Simulation summary

Compound & Space group & Functional & Result \\
\hline
MgZn3Se4 & P-43m & r²SCAN & mass density 4.71 g/cc; energy above the convex hull of competing phases 14 meV per atom; cohesive energy per atom 3.02 eV per atom \\
Cu3Ge15O26 & P1 & r²SCAN & mass density 6.14 g/cc; energy above the convex hull of competing phases 100 meV per atom; cohesive energy per atom 4.78 eV per atom; Fermi-level density of states 0.09 per eV per atom \\
rhombohedral CaMg3Cu20CdZn15 & R3m & r²SCAN & mass density 7.73 g/cc; energy above the convex hull of competing phases 105 meV per atom; cohesive energy per atom 2.74 eV per atom; Fermi-level density of states 0.22 per eV per atom \\
monoclinic KInSb4 & C2 & r²SCAN+rVV10 & mass density 4.94 g/cc; energy above the convex hull of competing phases 42 meV per atom; cohesive energy per atom 2.71 eV per atom \\
tetragonal DyCuAu & I4mm & GGA-PBEsol & mass density 12.62 g/cc; Fermi-level density of states 0.37 per eV per atom \\
spinel LiTi2O4 & Fd-3m & r²SCAN & mass density 3.75 g/cc; energy above the convex hull of competing phases -11 meV per atom; cohesive energy per atom 6.29 eV per atom; Fermi-level density of states 0.28 per eV per atom \\
hexagonal KNbO2 & P63/mmc & r²SCAN & mass density 5.39 g/cc; energy above the convex hull of competing phases 20 meV per atom; cohesive energy per atom 5.57 eV per atom \\
orthorhombic InSbS & Pnma & r²SCAN+rVV10 & mass density 5.40 g/cc; energy above the convex hull of competing phases -16 meV per atom; cohesive energy per atom 3.33 eV per atom \\
tetragonal LiNbGa2 & P4/mmm & GGA-PBEsol & mass density 6.73 g/cc; Fermi-level density of states 0.25 per eV per atom \\
SnGeO3 & R-3 & r²SCAN+rVV10 & mass density 5.44 g/cc; energy above the convex hull of competing phases 22 meV per atom; cohesive energy per atom 4.94 eV per atom \\
rhombohedral CaLu3CO3 & R3m & r²SCAN & mass density 9.46 g/cc; energy above the convex hull of competing phases 74 meV per atom; cohesive energy per atom 6.41 eV per atom; Fermi-level density of states 0.17 per eV per atom \\
ZrTa2O7 & C2 & r²SCAN & mass density 6.70 g/cc; energy above the convex hull of competing phases 15 meV per atom; cohesive energy per atom 7.42 eV per atom \\
orthorhombic La8Sn4O3 & Pmm2 & r²SCAN+rVV10 & mass density 6.47 g/cc; cohesive energy per atom 5.59 eV per atom; Fermi-level density of states 0.183 per eV per atom \\
monoclinic Cs2Bi2V2MoO12 & Cc & r²SCAN & mass density 5.15 g/cc; energy above the convex hull of competing phases 23 meV per atom; cohesive energy per atom 5.05 eV per atom \\
cubic Sc3TaN4 & Pm-3m & r²SCAN & mass density 7.04 g/cc; energy above the convex hull of competing phases 56 meV per atom; cohesive energy per atom 6.87 eV per atom; Fermi-level density of states 0.20 per eV per atom \\
monoclinic InGa3O6 & Cm & r²SCAN & mass density 5.97 g/cc; energy above the convex hull of competing phases 96 meV per atom; cohesive energy per atom 4.73 eV per atom \\